Simulation summary

r2SCAN+rVV10 run on polar o-phase (Pca21) ZrO₂ (100) film with 6 layers of metal ions and vacuum on both sides, polar axis c, bare (remark: not checked against measurements) finished: ratio of mid-film to bulk polar displacement along the bulk polar direction = 78 %, magnitude of the in-plane cation–anion polar displacement at the film center = 0.226 Å, out-of-plane polar displacement of cations relative to anions at the film centre (magnitude) = 0.000 Å